DFT results

compound  case  functional  remark  result
a-In–Ga–Zn–O with cation ratio In:Ga:Zn = 1:1:4  O atom (of those within 4 Å) whose 1s level changes most at interstitial H (charge -1)  LAK on r²SCAN geometries  such values missed their lab check; a learned potential made the glass; some sites include a lasting rearrangement of the glass; most sites probably have a lower form  mean magnitude of the ¹⁷O quadrupolar coupling constant C_Q over 16 sites 3.38 MHz; smallest magnitude of C_Q = e²qQ/h for ¹⁷O among 16 sites 0.90 MHz; maximum absolute nuclear quadrupole coupling constant C_Q of oxygen-17 among 16 sites 4.51 MHz; 1σ spread in the magnitude of C_Q(¹⁷O) across 16 sites 1.03 MHz; ¹⁷O NMR quadrupolar coupling magnitude abs(C_Q), averaged over the 3 sites with 1 O–In and 2 O–Zn bonds each 3.57 MHz; ¹⁷O NMR quadrupolar coupling magnitude abs(C_Q), averaged over the 3 sites with 1 O–In and 3 O–Zn bonds each 3.16 MHz
InGaZnO4 (amorphous)  O atom (of those within 4 Å) whose 1s level changes most at an O vacancy holding one H (charge -1; with two electrons trapped on metals)  HSE06 on r²SCAN geometries  such values missed their lab check; a learned potential made the glass; some sites may ionize in a larger cell; some sites aren't minima in HSE06; some sites include a lasting rearrangement of the glass; most sites are probably less stable than at charge +1  ¹⁷O NMR quadrupolar coupling magnitude abs(C_Q), averaged over the 8 sites with 2 O–In and 1 O–Ga bonds each 4.59 MHz; size of the quadrupole coupling C_Q of ¹⁷O (mean over the 5 sites where it's bonded to 2 In, 1 Ga and 1 Zn) 3.08 MHz; size of the quadrupole coupling C_Q of ¹⁷O (mean over the 3 sites where it's bonded to 1 In, 1 Ga and 1 Zn) 4.91 MHz; ¹⁷O NMR quadrupolar coupling magnitude abs(C_Q), averaged over the 5 sites with 1 O–In and 3 O–Zn bonds each 3.19 MHz
amorphous In-Ga-Zn oxide (In:Ga:Zn = 2:2:1)  O atom (of those within 4 Å) whose 1s level changes most at interstitial H (charge -1)  LAK on r²SCAN geometries  such values missed their lab check; a learned potential made the glass; some sites aren't minima in HSE06; some sites include a lasting rearrangement of the glass; most sites probably have a lower form  mean magnitude of the ¹⁷O quadrupolar coupling constant C_Q over 32 sites 3.79 MHz; smallest magnitude of C_Q = e²qQ/h for ¹⁷O among 32 sites 1.23 MHz; maximum absolute nuclear quadrupole coupling constant C_Q of oxygen-17 among 32 sites 5.79 MHz; 1σ spread in the magnitude of C_Q(¹⁷O) across 32 sites 1.33 MHz; ¹⁷O NMR quadrupolar coupling magnitude abs(C_Q), averaged over the 3 sites with 2 O–In and 1 O–Ga bonds each 4.61 MHz; size of the quadrupole coupling C_Q of ¹⁷O (mean over the 3 sites where it's bonded to 3 In) 4.61 MHz
a-In–Ga–Zn–O with cation ratio In:Ga:Zn = 5:1:6  O atom (of those within 4 Å) whose 1s level changes most at an O vacancy holding two H (charge 0)  LAK on r²SCAN geometries  such values missed their lab check; a learned potential made the glass; some sites include a lasting rearrangement of the glass  mean magnitude of the ¹⁷O quadrupolar coupling constant C_Q over 4 sites 2.16 MHz; smallest magnitude of C_Q = e²qQ/h for ¹⁷O among 4 sites 1.49 MHz; maximum absolute nuclear quadrupole coupling constant C_Q of oxygen-17 among 4 sites 2.98 MHz; 1σ spread in the magnitude of C_Q(¹⁷O) across 4 sites 0.62 MHz
a-In–Ga–Zn–O with cation ratio In:Ga:Zn = 1:3:2  hydroxyl's O at interstitial H (charge -1; with two electrons trapped on metals)  HSE06 on r²SCAN geometries  such values missed their lab check; a learned potential made the glass; some sites may ionize in a larger cell; some sites include a lasting rearrangement of the glass; most sites are probably less stable than at charge +1  mean magnitude of the ¹⁷O quadrupolar coupling constant C_Q over 21 sites 5.84 MHz; smallest magnitude of C_Q = e²qQ/h for ¹⁷O among 21 sites 2.19 MHz; maximum absolute nuclear quadrupole coupling constant C_Q of oxygen-17 among 21 sites 7.24 MHz; 1σ spread in the magnitude of C_Q(¹⁷O) across 21 sites 1.23 MHz; ¹⁷O NMR quadrupolar coupling magnitude abs(C_Q), averaged over the 7 sites with 1 O–Ga and 1 O–Zn bonds each 6.37 MHz; size of the quadrupole coupling C_Q of ¹⁷O (mean over the 3 sites where it's bonded to 1 In, 1 Ga and 1 Zn) 4.57 MHz
a-InGaO (In:Ga = 3:1)  O atom (of those within 4 Å) whose 1s level changes most at an O vacancy holding one H (charge +1)  LAK on r²SCAN geometries  such values missed their lab check; a learned potential made the glass; some sites include a lasting rearrangement of the glass  mean magnitude of the ¹⁷O quadrupolar coupling constant C_Q over 12 sites 3.49 MHz; smallest magnitude of C_Q = e²qQ/h for ¹⁷O among 12 sites 1.50 MHz; maximum absolute nuclear quadrupole coupling constant C_Q of oxygen-17 among 12 sites 6.37 MHz; 1σ spread in the magnitude of C_Q(¹⁷O) across 12 sites 1.48 MHz; ¹⁷O NMR quadrupolar coupling magnitude abs(C_Q), averaged over the 3 sites with 2 O–In and 1 O–Ga bonds each 4.12 MHz; size of the quadrupole coupling C_Q of ¹⁷O (mean over the 4 sites where it's bonded to 4 In) 2.46 MHz
a-In–Ga–Zn–O with cation ratio In:Ga:Zn = 1:1:2  hydroxyl's O at interstitial H (charge +1)  DFT (r2SCAN)  such values missed their lab check; a learned potential made the glass; some sites include a lasting rearrangement of the glass  ¹⁷O NMR quadrupolar coupling magnitude abs(C_Q), averaged over the 6 sites with 1 O–In and 2 O–Zn bonds each 5.38 MHz
a-InZnO (In:Zn = 1:2)  O atom (of those within 4 Å) whose 1s level changes most at an O vacancy holding one H (charge -1; with two electrons trapped on metals)  LAK on r²SCAN geometries  such values missed their lab check; a learned potential made the glass; most sites may ionize in a larger cell; most sites are probably less stable than at charge +1  mean magnitude of the ¹⁷O quadrupolar coupling constant C_Q over 4 sites 2.86 MHz; smallest magnitude of C_Q = e²qQ/h for ¹⁷O among 4 sites 1.38 MHz; maximum absolute nuclear quadrupole coupling constant C_Q of oxygen-17 among 4 sites 4.64 MHz; 1σ spread in the magnitude of C_Q(¹⁷O) across 4 sites 1.36 MHz
a-In–Ga–Zn–O with cation ratio In:Ga:Zn = 4:2:3  O atom (of those within 4 Å) whose 1s level changes most at an O vacancy holding two H (charge 0)  HSE06 on r²SCAN geometries  such values missed their lab check; a learned potential made the glass  mean magnitude of the ¹⁷O quadrupolar coupling constant C_Q over 5 sites 3.42 MHz; smallest magnitude of C_Q = e²qQ/h for ¹⁷O among 5 sites 1.69 MHz; maximum absolute nuclear quadrupole coupling constant C_Q of oxygen-17 among 5 sites 5.65 MHz; 1σ spread in the magnitude of C_Q(¹⁷O) across 5 sites 1.83 MHz
a-In–Ga–Zn–O with cation ratio In:Ga:Zn = 2:3:1  O atom (of those within 4 Å) whose 1s level changes most at an O vacancy holding one H (charge +1)  LAK on r²SCAN geometries  such values missed their lab check; a learned potential made the glass; some sites include a lasting rearrangement of the glass  mean magnitude of the ¹⁷O quadrupolar coupling constant C_Q over 6 sites 5.06 MHz; smallest magnitude of C_Q = e²qQ/h for ¹⁷O among 6 sites 4.42 MHz; maximum absolute nuclear quadrupole coupling constant C_Q of oxygen-17 among 6 sites 5.61 MHz; 1σ spread in the magnitude of C_Q(¹⁷O) across 6 sites 0.40 MHz